Crystal & Space group & Case & Functional & Result \\
\hline
B1 lanthanum arsenide (110) surface & - & 10.9 Å slab & PBE+D3(BJ) & electronic DOS in a window of about ±0.2 eV centered on the Fermi energy 0.343 states/eV per atom \\
TaNbTeSe7 & P1, No. 1 & - & SevenNet-0 (machine-learned potential) & heat of formation -0.53 eV atom⁻¹ \\
zirconium diselenide (100) surface & Pca21, No. 29 & 13.3 Å slab & PBEsol & surface energy 0.86 J/m² \\
SnSi3Ge4 & P-43m & - & GFN1-xTB (tight binding) & compression modulus 75 GPa \\
Sb4S3Te3 & - & sheet & r2SCAN+D3(BJ) & electron affinity χ 4.67 eV \\
AlInGa2As4 & P-42m, No. 111 & - & LDA & average volume per atom 23.3 Å³/atom \\
CdZnSSe & R3m & B substituting for Zn (next to 4 S), 1 in 8 & PBEsol & energy of substitution 3.11 eV \\
HfNb2CN2 (001) surface & Immm, No. 71 & 9.4 Å slab & PBE & work function φ 3.19 eV \\
HfZrSi2O8 & I-4m2, No. 119 & neutral zirconium antisite on the hafnium site (ZrHf), 48-atom supercell & HSE06@PBE & calculated largest energy gap near the Fermi level 6.957 eV; calculated ε(lowest unoccupied) − ε(highest occupied) 6.957 eV \\
Sn3SiO8 & R-3 & neutral O vacancy (next to 3 Sn), 24-atom cell & PBEsol & calculated largest energy gap near the Fermi level 1.271 eV; calculated ε(lowest unoccupied) − ε(highest occupied) 1.271 eV \\
MgAg3 & I4/mmm & - & PBEsol & heat of formation -0.18 eV atom⁻¹ \\
HfZr3O8 (001) surface & Immm, No. 71 & 10.4 Å slab & HSE06 & calculated lowest direct band-gap energy E_dir 4.305 eV \\